| formula | space group | system | theory | ΔE_f [eV per atom] | experiment |
|---|---|---|---|---|---|
| AgAs₂In₃Se₂ | P-4m2, No. 115 | - | HSEsol | -0.43 | - |
| Co₃Ge₄W | R3, No. 146 | - | r2SCAN | 0.10 | - |
| CuNaO₃Rb₄ | Immm, No. 71 | - | r²SCAN+rVV10 | -1.14 | - |
| AlF₆HSr₂ | Pnma, No. 62 | - | r²SCAN+rVV10 | -3.58 | - |
| B₁₂CeIn₉O₃₆Sc₂ | P3, No. 143 | - | r2SCAN | -2.53 | - |
| C₈CsNb₁₂Se₈ | P-3m1, No. 164 | - | r2SCAN | -0.83 | - |
| C₃WZr₂ | C2/m, No. 12 | - | r2SCAN | -0.65 | - |
| B₃Mn₈Si₂ | Pmmn, No. 59 | - | r2SCAN | -0.32 | - |
| Ag₂HgSe₄Si | I-4, No. 82 | - | r²SCAN+rVV10 | -0.30 | - |
| HfMgO₆Sm₂ | P2₁/c, No. 14 | - | r2SCAN | -3.63 | - |
| CsLi₆NaO₂₀Si₈ | P-1, No. 2 | - | r²SCAN+rVV10 | -2.81 | - |
| BeMgP₄Si₂ | I-4, No. 82 | - | HSE06 | -0.42 | - |
| Ag2Ta6N5 | P-3m1 | - | LDA | -1.09 | - |
| SrAg2Sn2Cl8 | Pnn2 | - | r²SCAN+rVV10 | -1.37 | - |
| NiFe3O6 | P1 | - | r²SCAN+U | -1.47 | - |
| BrMg₄SbTe₂ | I-42m, No. 121 | - | r²SCAN+rVV10 | -0.89 | - |
| BMoSbTa₂ | Cmcm, No. 63 | - | r²SCAN+rVV10 | -0.26 | - |
| Ga₂Ni₅Tl | I4/mmm, No. 139 | - | r2SCAN | -0.11 | - |
| HgRh2S4 | P-3m1 | - | r2SCAN | -0.44 | - |
| S₈V₅ | P2/m, No. 10 | spin polarization neglected | r2SCAN | -1.03 | - |
| Al₆Ba₄O₁₄ | Cmc2₁, No. 36 | - | r2SCAN | -3.15 | - |
| Ca₅Ge₄ | Pnma, No. 62 | - | r2SCAN | -0.71 | - |
| GeIn₄Mg₂Na₈S₁₁Se₄SnTe | P1, No. 1 | - | r2SCAN | -1.07 | - |
| CaCl₄Cs₂ | P2₁/c, No. 14 | spin polarization neglected | r2SCAN | -2.43 | - |
| Ba₇BiGa₂ | Cmc2₁, No. 36 | - | r²SCAN+rVV10 | -0.47 | - |
| As₁₂H₁₄Mn₁₃O₃₈ | P-1, No. 2 | - | r²SCAN+U+rVV10 | -1.53 | - |
| BaSO4 | I41/amd | - | r2SCAN | -2.41 | BaSO4 (barite, Pnma): formation enthalpy -1465 kJ/mol (298 K) |
| geikielite (MgTiO3) | R-3 | - | HSE06+D3 | -3.15 | formation enthalpy -375.8 kcal/mol, or -3.259 eV/atom (geikielite) |
| C₂GeOTi₄ | R-3m, No. 166 | - | r2SCAN | -1.39 | - |
| S₄₀Ti₃₇ | P-6m2, No. 187 | - | r2SCAN | -1.62 | - |
| Pd₂₀Sb₇ | R-3, No. 148 | - | r2SCAN | -0.44 | - |
| In₂NNa₂Zr₂ | P-3m1, No. 164 | - | r²SCAN+rVV10 | -0.69 | - |